Simulation summary

compound & symmetry & method & result \\
\hline
CaIn2 & P63/mmc & DFT (r2SCAN) & interband ε2 (0.5 eV) 6.7; interband ε2 (0.75 eV) 5.5; interband ε2 (1 eV) 8.9; interband ε2 (1.25 eV) 18; interband ε2 (1.5 eV) 25; interband ε2 (2 eV) 61 \\
Hf2GaGe3 & Amm2 & DFT (r2SCAN) & interband ε2 (3 eV) 23; interband ε2 (5 eV) 13 \\